First-principles data

compound	space group	case	functional	remark	result
CaCu4In	#216	(111) single crystal, transport along [10-1], fully diffuse surface scattering (p = 0)	r²SCAN + a Boltzmann size-effect model	not checked against measurements; its bulk resistivity comes from a calculation that missed its lab check	thin-film resistivity at 295 K (5 nm thick) 27.2 μΩ cm; thin-film resistivity at 295 K (10 nm thick) 20.6 μΩ cm; thin-film resistivity at 295 K (20 nm thick) 17.3 μΩ cm
CN/Co(0001)	-	lateral cell area: 0.85 nm²	r²SCAN+rVV10//rev-vdW-DF2	not checked against measurements; its magnetic state may differ from rev-vdW-DF2's	mean formation energy per adsorbate (3.5 per nm², against CH4(g), NH3(g) and H2(g)) 2.15 eV; mean formation energy per adsorbate (4.7 per nm², against CH4(g), NH3(g) and H2(g)) 2.21 eV; mean formation energy per adsorbate (8.2 per nm², against CH4(g), NH3(g) and H2(g)) 2.61 eV; mean formation energy per adsorbate (9.4 per nm², against CH4(g), NH3(g) and H2(g)) 2.82 eV
Cu(acac)2 adsorbed on α-cristobalite SiO2(101) with 4.9 single silanols per nm²	-	coverage 0.61 per nm², intact	r²SCAN+rVV10	-	deformation energy of the surface 0.40 eV; deformation energy of the adsorbate 0.08 eV; interaction energy of the deformed adsorbate and surface -2.09 eV; nonlocal dispersion term of the adsorption energy -0.65 eV
wurtzite GaN	#186	platinum atom occupying a gallium lattice site (Pt_Ga), charge 0, spin 3/2, about C3v symmetry, nucleus: Ga with 4 N at 1.93 to 1.95 Å, 3.21 Å from the atom with the most spin, mean of 6 alike	PBEsol on HSE06 geometries	the isotropic part lacks core polarization	isotropic ⁶⁹Ga hyperfine coupling a 0.25 MHz; axial ⁶⁹Ga hyperfine coupling b (A∥ = a + 2b) -0.97 MHz
sigma-5 (210)[001] symmetric tilt grain boundary in fcc Ir with O impurity	-	solute coverage of one atom per 0.83 nm²	DFT (PBEsol)	only its sign in r2SCAN was checked against measurements; a lower, rearranged form isn't counted; the fracture surfaces are metastable	Rice-Wang change in the work of separation per solute atom (negative if embrittling) (solute left where the cleavage finds it) -2.79 eV
Cl substituting for Al at the Σ9 (221)[1-10] symmetric tilt grain boundary in CsCl-type NiAl	-	substituting for Al 2.3 Å from the boundary plane, one solute atom per 0.74 nm²	DFT (r2SCAN)	not checked against measurements	segregation energy from a substitutional site in bulk NiAl (negative if bound) -1.33 eV
MoP	P-6m2	-	RPBE on rescaled r²SCAN geometries	-	bulk density of states at the Fermi level 0.408 states/(eV atom)
low-density a-InGaZnO4 model with ρ = 4.75 g·cm⁻³	-	O atom (bonded to 2 Ga and 1 Zn; 2.91 Å from the defect) at an O vacancy (charge 0; the missing O was bonded to 2 In and 1 Ga; nearest metals Ga at 1.4 Å, In at 1.7 Å, In at 2.3 Å, Ga at 3.3 Å and Zn at 3.8 Å)	HSE06 on r²SCAN geometries	such values missed their lab check; a learned potential made the glass	quadrupole coupling C_Q of ¹⁷O -4.72 MHz
m-HfO2 (011) slab in vacuum (P21/c, 12 cation layers)	-	before adsorption	one-shot HSE06 on r²SCAN+rVV10 orbitals and geometries	not checked against measurements	surface energy (mean of both faces) 1.6 J/m2; energy relative to the bulk monoclinic (P21/c) phase 312.7 meV per cation
CH3CH2OH on Br/Mo(110) at an Br precoverage of 5.3 atoms/nm²	-	lateral cell area: 1.12 nm²	rev-vdW-DF2	the layer rearranges into a higher form than its reference, and a lower one may exist	net Bader charge on the adsorbate 0.01 e; work function change on adsorption -0.62 eV; highest harmonic wavenumber of the adsorbate 3532 cm-1
Nb	Im-3m	Mg on Nb's site at the coherent twin boundary on (112), after sliding sideways from the ideal structure	DFT (r2SCAN)	not checked against measurements; the reference site may not be converged	segregation energy (on the site nearest the fault plane, negative if bound) -0.106 eV
amorphous multicomponent oxide with In, Ga and Zn cations in a mole ratio of 2:3:1	-	In atom (with a share of the trapped electrons; neighbours O at 2.15, 2.17, 2.18, 2.22 and 2.31 Å; nearest metal Ga at 2.84 Å; 2.53 Å from the defect) at an O vacancy holding one H (charge -1; as H on metal; the missing O was bonded to 1 In and 2 Ga; nearest metals Ga at 1.6 Å, Ga at 2.2 Å, In at 2.5 Å, Ga at 2.7 Å and Ga at 3.5 Å)	LAK on r²SCAN geometries	such values missed their lab check, which had only other elements; a learned potential made the glass; it may ionize in a larger cell; metals trap two of the electrons, and in HSE06 such forms are almost never as stable as charge +1	quadrupole coupling C_Q of ¹¹⁵In 174 MHz; field-gradient asymmetry η 0.77
SrRuO3/t-PbTiO3 (P4mm)/SrRuO3 (001) junction with SrO-terminated electrodes at zero bias (short circuit)	-	21-cation-layer film, TiO2 termination, SrRuO3 (cubic perovskite) strained to the film lattice, abrupt monodomain model	RPBE on r²SCAN+rVV10 geometries	not checked against measurements; sensitive to spin; carriers spilled into the film in r2SCAN+rVV10, so barriers and fields reflect a pinned band edge, not the interface	out-of-plane electric field in the film (negative if it opposes the polarization) -3.8 MV/cm
hydroxylated α-Al2O3(0001) (15.3 nm⁻² bridging OH) with 0.7 nm⁻² of the OH exchanged for Cl	-	reaction OH(surface) + 1/2 Cl2(g) → Cl(surface) + 1/2 O2(g) + 1/2 H2(g), A = 1.37 nm² per surface cell	HSE06//r²SCAN+rVV10	not checked against measurements	mean reaction energy (from zero up to this coverage) 1.96 eV
S substituting for one Ru atom at a depth of 4.2 Å in Ru(0001)	-	-	RPBE on rescaled rev-vdW-DF2 geometries	the same calculation in rev-vdW-DF2 missed its lab check on pure metals	substitution energy (S taken from gaseous H2S minus H2, Ru returned to solid Ru) 2.34 eV
Zr5CSb3	#193	geometry optimized at the r²SCAN level	r²SCAN with spin–orbit coupling + Boltzmann transport with a constant mean free path	the same calculation in r2SCAN missed its lab check	ordinary weak-field Hall coefficient at 295 K (negative if electron-like) (field along a) -4.94 ×10⁻¹⁰ m³/C; ordinary weak-field Hall coefficient at 295 K (negative if electron-like) (field along c) -15.2 ×10⁻¹⁰ m³/C; ordinary weak-field Hall coefficient at 295 K (negative if electron-like) (averaged over directions) -8.37 ×10⁻¹⁰ m³/C
4H-SiC(0001), with one H on each top Si atom	-	adsorbed product of the step Si-H* + MoO2Cl2 → Si-MoO2Cl* + HCl, coverage 1.02 per nm²	r²SCAN on r²SCAN+rVV10 geometries	the product may have lower forms	shift of the vacuum level by the adsorbate (relative to the adsorbate-free surface) 0.38 eV
rocksalt MgO	-	copper atom occupying a magnesium lattice site (Cu_Mg), q = -1	DFT (r2SCAN)	-	displacement of Cu from the lattice site 0.00 Å
Si(100)-(2×1), with one H on each dimer atom	-	reaction SiCl4 → SiCl3* + Cl* (opening one of the surface's Si-Si bonds), 1.18 nm² cell, gas at 10 Pa	transition-state theory on optB88-vdW//r²SCAN+rVV10	r2SCAN+rVV10 missed its lab check on sticking probabilities; other bonds change too; with estimated vibrations	log10 of the rate constant of the reaction from the adsorbed state in s⁻¹ (250 °C) -7.2
rutile-type TiO2	-	(111) film at -3% biaxial strain, space group Cm, the ideal rutile cell's axes a ≤ b, single domain at 0 K and fixed strain	DFT-LDA	the same calculation in r2SCAN+rVV10 missed its lab check; a very soft mode makes the permittivity uncertain normal to the film; functionals disagree over twofold along one direction; functionals disagree on how polar it is; the cell is polar, so this may be a frozen ferroelectric's response; undoped rutile TiO2 comes out much too soft	lowest principal static permittivity 81.2; middle principal static permittivity 137; highest principal static permittivity 1160
clean TiN(100) surface	-	Cl atom (bonded to Si, and to Ti of the surface; Cl-Si 2.39 Å, Cl-surface Ti 2.50 Å; one of 2 alike) of intact adsorbed Si(nPr)Cl3, adsorbed at an areal density of 0.86/nm²	r²SCAN ΔSCF on r²SCAN+rVV10 geometries	its lab check passed, but had no case like this; at best metastable, as a reacted form is lower; a bond of the surface opens	core-level Cl 2p3/2 binding energy (from the Fermi level, calibrated to one measured line) 199.44 eV
CO on amorphous Si3N4 bearing NH2 and NH at 4.3 and 4.3 per nm², respectively	-	intact molecule, surface coverage 0.86 nm^-2	HSE06-D3//r²SCAN+rVV10	not checked against measurements; one small patch, and a learned potential made the glass; the surface is metastable, as it has a lower form; at best metastable, as a reacted form is lower in r2SCAN+rVV10	adsorption energy (negative if bound) -0.28 eV
beta-Ga2O3	-	tungsten atom occupying a gallium lattice site (W_Ga), defect with net charge +3 on a six-coordinate (octahedral) Ga site	DFT (PBEsol)	-	distance from W to O (the 2 nearest O) 1.86 Å; stretching force constant between W and O (the 2 nearest O) 18.5 eV/Å²; distance from W to O (the 3rd nearest O) 1.92 Å; stretching force constant between W and O (the 3rd nearest O) 12.1 eV/Å²; distance from W to O (the 4th nearest O) 1.95 Å; stretching force constant between W and O (the 4th nearest O) 10.6 eV/Å²
ZrSiO4	#141	gadolinium atom occupying a zirconium lattice site (Gd_Zr), using elemental reference phases for the atomic chemical potentials	rev-vdW-DF2 with HSE06 band edges	the guest's 4f shell is frozen; not checked against measurements	formation energy with Fermi level in mid gap 0.88 eV; most stable charge with Fermi level in mid gap -1 e
bixbyite In2O3	#206	arsenic at an interstitial site (As_i), +3 charge state, 1 × 10²⁰ defects per cm³, excluding phonon scattering by free carriers	r²SCAN + T-matrix and Boltzmann transport	this method missed its lab check on dopants that give free carriers; the defect's scattering is probably a little low; rough, as an atom is too loosely held to be harmonic	mean phonon-defect scattering rate from the force-constant change alone (0.5 THz) 12 ns⁻¹; mean phonon-defect scattering rate from the force-constant change alone (1 THz) 410 ns⁻¹; mean phonon-defect scattering rate from the force-constant change alone (1.5 THz) 93 ns⁻¹; mean phonon-defect scattering rate from the force-constant change alone (2 THz) 130 ns⁻¹; mean phonon-defect scattering rate from the force-constant change alone (3 THz) 150 ns⁻¹; mean phonon-defect scattering rate from the force-constant change alone (4 THz) 140 ns⁻¹
MnCl2(10-14) slab	-	reaction Mn* + 2 Cl* + 2 Hacac(g) → Mn vacancy + Mn(acac)2(g) + 2 HCl(g) at a top Mn atom (originally bonded to 5 Cl), A = 1.58 nm² per surface cell	rev-vdW-DF2//r²SCAN+rVV10	r2SCAN+rVV10 missed its lab check on which materials etch	overall reaction energy per atom removed 2.26 eV
N3≡Si• dangling bond near the Si3N4/GaN polar-face interfaces	-	1.0 Å into the amorphous Si3N4 from interface 2, the N face, (000-1), of GaN against Si3N4, total charge 0, reaction: Si-H + H2O → Si-OH + H2	RPBE	one path at one site in one model; not checked against measurements	forward barrier 1.74 eV; reverse barrier 1.38 eV; reaction energy (final less initial state) 0.36 eV
(benzene)(1,3-cyclohexadiene)ruthenium adsorbed on W(110), with half a layer of O in threefold hollows (2×1)	-	intact molecule, surface coverage 0.88 nm^-2	r²SCAN+rVV10	at best metastable, as a reacted form is lower in r2SCAN+rVV10	shortest bond from adsorbate H to surface W 2.47 Å; largest change in Ru-C bond length on adsorption 0.022 Å; largest change in C-H bond length on adsorption 0.017 Å; largest change in C-C bond length on adsorption -0.012 Å
Ti substituting for one Ta atom at a depth of 4.6 Å in Ta(110)	-	-	r²SCAN+rVV10 on rescaled rev-vdW-DF2 geometries	the same calculation in rev-vdW-DF2 missed its lab check on pure metals	substitution energy (Ti taken from solid Ti, Ta returned to solid Ta) 0.17 eV
gas-phase dissociative ionization e⁻ + B(CH2SiMe3)Cl2 → B(CH2SiMe3)Cl + Cl⁺ + 2 e⁻	-	-	r²SCAN-D4//ωB97X-D3(BJ)	not checked against measurements	thermochemical threshold energy at 0 K 18.11 eV
gas-phase addition reaction of MoOCl4 with H2O giving Mo(OH)2Cl4	-	-	r²SCAN-D4//ωB97X-D3(BJ)	not checked against measurements	reaction enthalpy at 298 K 32.3 kJ/mol
bare (111) face of copper	-	reaction [C3H6Cl2Si]H* + RuO4 → [C3H6Cl2Si]ORuO2(OH)* at a full inhibitor layer of trichloro(propyl)silane (bound by Si(nPr)Cl3 → SiC3H7Cl2* + Cl*; 2.0 per nm²), cell footprint 1.48 nm², gas pressure set to 10 Pa	transition-state theory on rev-vdW-DF2//r²SCAN+rVV10	not checked against measurements; an unconfirmed saddle; the product can fall back, so it assumes a further step that takes 1 s; with estimated vibrations	log10 of the net rate per site in s⁻¹, ignoring competing reactions (150 °C) -7.2; log10 of the net rate per site in s⁻¹, ignoring competing reactions (250 °C) -7.5; log10 of the net rate per site in s⁻¹, ignoring competing reactions (350 °C) -8.2